Computed values

According to r2SCAN meta-GGA, PbU2O2 (space group I4/mmm) has a formation energy from the elements of -2.33 eV/atom.